Computed values

Ba2O2TeZn in No. 123 | hybrid DFT (HSE06) | computed smallest direct band-gap energy E_g,dir: 0.88 eV | ρ: 6.25 g/cc | energy above the convex hull of competing phases: 90 meV/atom